Crystal; Space group; Case; Theory; Average DOS within approximately ±0.4 eV of the Fermi level [states/eV per atom]
Pb2TiNbO6; P4/mmm, #123; lead-site tin, 1 out of 8; DFT (LDA); 0.273